substrate-free Hf₀.₅Zr₀.₅O₂ film 3 cation layers thick, cut parallel to the (100) plane of the tetragonal P42/nmc crystal, indexed on a 3.6 × 3.6 × 5.2 Å cell, Hf and Zr in alternate planes, bare; HSE06 on r2SCAN+rVV10 geometries (remark: not checked against measurements; the film left that phase as it relaxed, and what it became depends on the search); slab energy in excess of the bulk crystal divided by the total area of both surfaces 1.347 J m-2; E − E(bulk monoclinic P21/c) 1164.0 meV per cation; unsigned vacuum potential jump ΔV_vac between opposite faces 0.11 eV
Pca2_1 HfO₂ (111) slab in vacuum (5 cation layers), polar axis c, bare; r2SCAN on r2SCAN+rVV10 geometries (remark: not checked against measurements; includes the effect of the field from its faces' net charge); slab energy in excess of the bulk crystal divided by the total area of both surfaces 1.502 J m-2; E − E(bulk monoclinic P21/c) 482.7 meV per cation